Task: estimate the hybrid DFT (HSE06) result for YRu2GeSi (No. 107).
Answer: heat of formation -1.0 eV/atom

Q: What does Tersoff (force field) give for ordered Ge0.25Si0.75 (No. 59) (biaxially strained by +3% in the (001) plane)?
A: The atomic volume is 21 Å^3/atom.

Task: estimate the optPBE-vdW result for BaPdAs2 (Cmcm).
Answer: mean density of states in a window of roughly ±0.2 eV centred on EF 0.358 states/eV per atom

Q: What does DFT-PBEsol give for Zr2PdCu3In2 (No. 115)?
A: The mean density of states in a window of roughly ±0.2 eV centred on EF is 0.250 states/eV per atom, the arithmetic mean of the Voigt and Reuss shear moduli is 49.49 GPa, the aggregate Young's modulus Y (VRH) is 132.8 GPa, the C11 is 227.3 GPa, the C12 is 64.71 GPa and the C13 is 125.0 GPa.

Q: What does DFT-PBEsol give for EuCo2P2 (No. 139)?
A: The mean density of states in a window of roughly ±0.2 eV centred on EF is 1.092 states/eV per atom, the electron spin polarization in an energy window around EF is 62.39 % and the maximum atom-resolved spin moment is 6.523 μB.

Q: What does DFT-PBEsol give for Ti3RuCN3 (No. 25)?
A: The mean density of states in a window of roughly ±0.2 eV centred on EF is 0.323 states/eV per atom, the arithmetic mean of the Voigt and Reuss shear moduli is 109.8 GPa, the aggregate Young's modulus Y (VRH) is 292.0 GPa, the Poisson's ratio (Hill) is 0.330, the longitudinal wave velocity of the polycrystalline aggregate is 8.161 km/s and the polycrystalline shear wave velocity is 4.114 km/s.

Task: estimate the DFT-PBEsol result for MgIn2GeN4 (No. 121) (biaxially strained by -0.5% in the (100) plane).
Answer: ΔE vs. the undeformed cell 0.383 meV atom⁻¹ and avg. in-plane stress (+ = tension) -0.911 GPa

Task: estimate the DFT (r2SCAN) result for InAl3P3As (Pmm2).
Answer: cell length a 3.980 Å, b lattice parameter 3.981 Å, c-axis lattice parameter 11.27 Å, mass per unit volume 3.381 g/cm^3, mean nearest-neighbor separation 2.413 Å and shortest P–neighbor distance in the first coordination shell 2.381 Å

Q: What does vdW-DF-cx give for Zr2Hf3Ir (No. 166)?
A: The mean density of states in a window of roughly ±0.2 eV centred on EF is 0.980 states/eV per atom.

Task: estimate the WC result for YBS3 (C2/m).
Answer: calculated minimum direct energy gap 1.766 eV

Task: estimate the hybrid DFT (HSE06) result for NaMnSb (No. 129) (-1.5% strain applied along the [100] axis).
Answer: calculated electronic band gap 1.6 eV

Task: estimate the DFT (LDA) result for AlSiCN (No. 156) ((11-20) plane strained biaxially by +3%, remaining dimensions unchanged).
Answer: ΔE vs. the undeformed cell 28.87 meV atom⁻¹ and avg. in-plane stress (+ = tension) 14.52 GPa